DFT results

alpha-quartz SiO2, oxygen divacancy (V(O)–V(O))
functional: HSE06
remark: v_O–v_O(+4) may not be converged
metastable E(4+/3+) - E_VBM: 3.36 eV
metastable E_CBM - E(4+/3+): 4.42 eV

bixbyite In2O3 [#206], N-Zn pair (N(O)–Zn(In))
functional: HSE06
metastable E(1+/0) - E_VBM: 2.46 eV
metastable E_CBM - E(1+/0): 0.15 eV
metastable E(0/1-) - E_VBM: 2.00 eV
metastable E_CBM - E(0/1-): 0.60 eV

monoclinic HfO2 [P21/c], N on O's site next to N on O's site
functional: r2SCAN
metastable E(1+/0) - E_VBM: 2.17 eV
metastable E(0/1-) - E_VBM: 1.98 eV
metastable E(1-/2-) - E_VBM: 1.30 eV

wurtzite AlN [#186], C-Zn pair (C(N)–Zn(Al))
functional: r2SCAN
remark: C_N–Zn_Al(+3) has rearranged away from the named sites
metastable E(3+/2+) - E_VBM: 0.76 eV

beta-Ga2O3 [#12], C-Li pair (C(O)–Li(Ga))
functional: HSE06
remark: C_O–Li_Ga(0) has rearranged away from the named sites; C_O–Li_Ga(-1) has rearranged away from the named sites
metastable E(0/1-) - E_VBM: 3.38 eV
metastable E_CBM - E(0/1-): 0.80 eV

β-Si3N4 [#176], C-C pair (C(Si)–C(Si))
functional: r2SCAN
metastable E(0/1-) - E_VBM: 2.67 eV
metastable E(1-/2-) - E_VBM: 2.57 eV
metastable E(2-/3-) - E_VBM: 4.52 eV

wurtzite GaN, Be-P pair (Be(Ga)–P(N))
functional: HSE06
remark: Be_Ga–P_N(+5) can rearrange into a lower defect; Be_Ga–P_N(+5) has rearranged away from the named sites; Be_Ga–P_N(+5) may not be converged; Be_Ga–P_N can rearrange into a lower defect
metastable E(5+/4+) - E_VBM: 0.69 eV
metastable E_CBM - E(5+/4+): 2.51 eV

4H-SiC, Be-F pair (Be(Si)–F(i))
functional: r2SCAN
remark: Be_Si–F_i can rearrange into a lower defect
metastable E(2-/3-) - E_VBM: 2.06 eV

monoclinic ZrO2, Ca-Mg pair (Ca(Zr)–Mg(Zr))
functional: r2SCAN
remark: the host may rearrange around Ca_Zr–Mg_Zr(-2)
metastable E(2-/3-) - E_VBM: 1.29 eV

HfZrO4 [#7], Ga-Si pair (Ga(Hf)–Si(Hf)), an ordered alloy
functional: HSE06
remark: some electrons of Ga_Hf–Si_Hf(-3) may be the host's own
metastable E(2-/3-) - E_VBM: 4.96 eV
metastable E_CBM - E(2-/3-): 0.62 eV

rutile GeO2, N-H pair (N(O)–H(i))
functional: r2SCAN
metastable E(2+/1+) - E_VBM: -0.99 eV

cubic Sc2O3, Si-Si pair (Si(Sc)–Si(Sc))
functional: HSE06
metastable E(1-/2-) - E_VBM: 4.86 eV
metastable E_CBM - E(1-/2-): 0.84 eV

cubic CaF2, Y replacing Ca (Y(Ca))
functional: r2SCAN
remark: the host may rearrange around Y_Ca(-1)
metastable E(0/1-) - E_VBM: 7.64 eV

α-Al2O3 [R-3c], C on Al's site next to Ge on Al's site
functional: r2SCAN
metastable E(0/1-) - E_VBM: 4.65 eV

cubic Y2O3, H interstitial defect (H(i))
functional: HSE06
metastable E(1+/0) - E_VBM: 5.18 eV
metastable E_CBM - E(1+/0): 0.47 eV
metastable E(0/1-) - E_VBM: 1.79 eV
metastable E_CBM - E(0/1-): 3.86 eV

cubic ZnTe, tellurium–zinc divacancy (V(Te)–V(Zn))
functional: r2SCAN
metastable E(0/1-) - E_VBM: 1.78 eV
metastable E(1-/2-) - E_VBM: 0.75 eV